Computed values

formula  space group  system  theory  cubic force at classical thermal amplitudes (% of harmonic)  four-phonon share of heat-carrying phonon scattering in per cent  percentage of κ_lat carried by phonon coherences
Sr₆TeSe₃S₂  #12  300 K  r2SCAN+rVV10  18  8  4
SrGe₂B₂O₈  #62  300 K  DFT (r2SCAN)  13  17  16
CuPt-ordered InGaAs2  R3m  at 600 K  r2SCAN+rVV10  24  22  1
Mg₂MnTaO₆  #1  300 K  r2SCAN+U  15  5  5
Sb2Te3  P-3m1  at 300 K  r2SCAN+rVV10  21  8  9
delafossite CuCoO₂  -  300 K  r2SCAN+U  13  11  0.00
SmBS₃  #33  600 K  DFT (r2SCAN)  23  21  27
CoFeGe₂O₆  #15  300 K  r2SCAN+U  16  4  6